DFT results

DFT-PBEsol predicts that LaTlO$_{3}$ (P6$_{3}$/mmc, no. 194) has a computed band gap of 1.25 eV.
vdW-DF-cx gives RbBrF$_{2}$ (R$\bar{3}$m, no. 166) ((0001) plane strained biaxially by -2.25%) a ΔE vs. the undeformed cell of 1.799 meV atom⁻¹ and an average of the two in-plane principal stresses (tension taken as positive) of -0.485 GPa.